| Compound | Case | Theory | Remark | Result |
|---|---|---|---|---|
| P2 on Al-terminated Al₃Ta(110) | - | r2SCAN+rVV10//rev-vdW-DF2 | the same calculation in rev-vdW-DF2 missed its lab check | energy of formation from PH₃(g) and H₂(g) -2.09 eV |
| monoclinic (P21/c) ZrO2 with Cr on 12.5% of the cation sites and compensating vacancies on 3.12% of the O sites | stress-free, one quasi-random Zr28Cr4O62 cell | DFT-LDA | not checked against measurements | average ion-clamped dielectric constant ε∞ 5.62 |